[DFT (r2SCAN)] orthorhombic Al₃LuLa₂O₉ in Cmmm, no. 65, pressure: 3 GPa: maximum first-shell Al–neighbour separation r_max = 1.886 angstrom, dilatation ΔV/V = -1.332 %